At the ωB97X-D3(BJ) level, gaseous WCl5(OH) (name: pentachloro(hydroxo)tungsten) shows a maximum bond angle θ(Cl-W-O) of 169 degrees.